First-principles data

| Crystal | Space group | System | Functional | Remark | Result |
|---|---|---|---|---|---|
| Ti2Ag | I4/mmm | Zn substituting for Ag, 1 in 9 | GGA-PBEsol | - | cell length a 2.875 Å; lattice parameter c 11.94 Å; mean dopant-site bond length (CN = 12) 2.867 Å; change in average atomic volume -0.568 % |
| InGa₃Te₄ (indium gallium telluride) | P3m1, no. 156 | Te-site Cl (site 2 of 4), x_Cl = 25% | r2SCAN+rVV10 | doubtful: the moment doesn't fit the electron count, so bands are partly filled on this k-mesh | net μ_spin per cell 0.755 μB; largest local spin magnetic moment μ_spin 0.187 μB |
| InGa₂AsP₂ | Cc, no. 9 | - | r2SCAN0 | - | calculated energy gap 2.65 eV |
| monoclinic In₂Ge₂O₇ | - | (110) surface plane, 10.5 Å slab | DFT-LDA | doubtful: it includes the strain energy of another functional's geometry | surface energy γ 1.16 J m⁻² |
| beta-LiAsSe₂ | - | - | GGA-PBE | - | enthalpy of formation -0.56 eV atom⁻¹ |
| Bi₂SbAsSeTe₅ | Pm, no. 6 | - | PBE+D3(BJ) | - | enthalpy of formation -0.16 eV atom⁻¹ |
| Sr₂HfRuO₆ (strontium hafnium ruthenium oxide) | I4/m, no. 87 | (100) surface plane, 8.4 Å slab | GGA-PBEsol | - | average DOS within approximately ±0.2 eV of the Fermi level 0.202 states/eV per atom; spin polarization ratio near the Fermi energy -92.90 %; largest local spin magnetic moment μ_spin 1.004 μB |
| YBi₂SbS₆ | Cm, no. 8 | 2D sheet, thickness of 2 layers | optB86b-vdW | doubtful | conduction band minimum below the vacuum level 4.95 eV |
| NaAgCl2 | P4/mmm | (110) surface, 5.5 Å film | PET-OMAD-S (machine-learned potential) | - | surface energy γ 0.15 J m⁻² |
| YSc₄N₅ (yttrium scandium nitride) | C2/m, no. 12 | (100) surface plane, 18.8 Å slab | DFT-LDA | doubtful: it includes the strain energy of another functional's geometry | surface energy γ 3.16 J m⁻² |
| intermetallic AuAg | P6̄m2, no. 187 | (112̄0) surface plane, 8.7 Å slab | GGA-PBE | - | average DOS within approximately ±0.2 eV of the Fermi level 0.353 states/eV per atom |
| HfZrS₃Se | Pm, no. 6 | S-site P (site 3 of 3), 1-in-12 replacement | PBE+D3(BJ) | - | ΔE_sub 2.63 eV |
| Ga₂Al₃P₂As₃ | Imm2, no. 44 | (100) surface plane, 4.0 Å slab | GGA-PBEsol | - | conduction band minimum below the vacuum level 3.59 eV |
| hcp Cu | - | (112̄0) surface plane, 7.7 Å slab | GGA-PBE | - | avg. NN distance r_NN 2.497 Å; slab thickness d between the centres of the outermost atoms 6.252 Å; minimum distance between any two atoms 2.497 Å |
| SnBiSbTe4 | C2/m | sheet, 2 layers | r²SCAN | - | electron effective mass 0.13 m_0 |
| C54 TiGe₂ | Fddd, no. 70 | (100) surface plane, 8.7 Å slab | GGA-PBEsol | - | avg. NN distance r_NN 2.550 Å; slab thickness d between the centres of the outermost atoms 7.352 Å; minimum distance between any two atoms 2.496 Å |